DFT results

PBEsol run on Ca2Au4Zn3Ga (P-4m2), uniaxial [110] strain of -4.5%, laterally clamped finished: E_strain = 14.49 meV/atom, applied uniaxial stress (σ > 0 for tension) = -5.783 GPa
MACE-MPA-0 (machine-learned potential) run on Co8Pt (I4/mmm), -0.5% uniaxial strain along [110] finished: E_strain = 0.179 meV/atom, applied uniaxial stress (σ > 0 for tension) = -0.992 GPa
PBEsol run on ZnNbF6 (Fm-3m), (001) in-plane biaxial strain of -1.5%, no out-of-plane cell relaxation finished: E_strain = 6.419 meV/atom, average in-plane stress (tensile positive) = -3.927 GPa
rMS-RPBEl run on Lu3ScSb4 (Pm-3m), -1.5% strain applied along the [111] axis (remark: doubtful) finished: E_strain = 0.503 meV/atom
SevenNet-0 (machine-learned potential) run on NbCu7 (Fm-3m), +1.6% biaxial strain in the (001) plane finished: E_strain = 1.194 meV/atom, average in-plane stress (tensile positive) = 0.825 GPa
Tersoff (force field) run on CSi5 (C222), (010) plane strained biaxially by +4.5% finished: E_strain = 39.41 meV/atom, average in-plane stress (tensile positive) = 8.451 GPa
r2SCAN run on semseyite (Pb9Sb8S21), shear strain of +1.12% between the [100] and [010] directions finished: E_strain = 0.218 meV/atom, shear stress τ = 0.232 GPa
SevenNet-l3i5+D3(BJ) (machine-learned potential) run on Bi2O2ClBr, two-dimensional crystal, biaxial strain ε∥ = -2% finished: E_strain = 8.161 meV/atom, avg. in-plane σ2D (tension > 0) = -2.727 N/m
PET-MAD-S 1.6 (machine-learned potential) run on Ba2PbTe3 (P-3m1), (0001) plane strained biaxially by +1% finished: E_strain = 1.184 meV/atom, average in-plane stress (tensile positive) = 0.464 GPa
r2SCAN run on PtZn7 (Fm-3m), +1.5% biaxial strain in the (110) plane, other dimensions held (remark: doubtful) finished: E_strain = 4.633 meV/atom
TPSS run on Ca2NCl (R-3m), shear strain of +1.5% between the [1-100] and [11-20] directions finished: E_strain = 0.658 meV/atom, shear stress τ = 0.704 GPa
r2SCAN run on y-Y2Si2O7, (001) plane strained biaxially by -1% finished: E_strain = 2.178 meV/atom, average in-plane stress (tensile positive) = -2.461 GPa
PET-OMAD-S (machine-learned potential) run on La5ZnPb3 (P63/mcm), (0001) plane strained biaxially by -0.8% finished: E_strain = 1.164 meV/atom, average in-plane stress (tensile positive) = -0.767 GPa
r2SCAN run on TaZn7 (Fm-3m), +3% strain applied along the [111] axis (remark: doubtful) finished: E_strain = 6.008 meV/atom
EAM (force field) run on NiPd2Fe (P4/mmm), (001) plane strained biaxially by -1% finished: E_strain = 0.942 meV/atom, average in-plane stress (tensile positive) = -1.212 GPa
PBEsol run on RbKH2I4 (I422), +3% strain applied along the [100] axis finished: E_strain = 1.216 meV/atom, applied uniaxial stress (σ > 0 for tension) = 0.397 GPa
PET-OMAD-S (machine-learned potential) run on HfRuRhIn (P-43m), +3% biaxial strain in the (111) plane finished: E_strain = 29.81 meV/atom, average in-plane stress (tensile positive) = 9.364 GPa
PBEsol run on D03 Fe3Si, -4.5% strain applied along the [111] axis (remark: doubtful) finished: E_strain = 31.52 meV/atom
PET-MAD-S 1.6+D3(BJ) (machine-learned potential) run on HfTe5 (Cmcm), uniaxial [100] strain of -4.5%, laterally clamped finished: E_strain = 15.42 meV/atom, applied uniaxial stress (σ > 0 for tension) = -3.487 GPa
PET-OMat-S (machine-learned potential) run on CaNb2S6 (C2/m), -2% strain applied along the [100] axis finished: E_strain = 1.583 meV/atom, applied uniaxial stress (σ > 0 for tension) = -0.939 GPa
PET-OMat-S (machine-learned potential) run on defect chalcopyrite HgGa2Se4 (I-4), +3% uniaxial strain along [001] finished: E_strain = 2.274 meV/atom, applied uniaxial stress (σ > 0 for tension) = 0.931 GPa
rVV10 run on C8H6N2O2Te4 (P-1), +3% biaxial strain in the (010) plane, other dimensions held finished: E_strain = 2.505 meV/atom, average in-plane stress (tensile positive) = 0.786 GPa
r²SCAN-L run on TaAsP (P2/c), -0.8% strain applied along the [010] axis finished: E_strain = 0.864 meV/atom, applied uniaxial stress (σ > 0 for tension) = -1.871 GPa
PET-OMat-S (machine-learned potential) run on La4SnSe3 (I4/mmm), -1.5% strain applied along the [110] axis finished: E_strain = 1.259 meV/atom, applied uniaxial stress (σ > 0 for tension) = -0.887 GPa